Computed values

- Bi2 Mo1 O8 Sb1 (Cmmm): r²SCAN+U shear modulus 59.2 GPa, E-modulus 158 GPa, Poisson's ratio ν 0.33, density 7.50 g/cm3, hydrostatic bulk modulus 153 GPa, universal anisotropy 4.4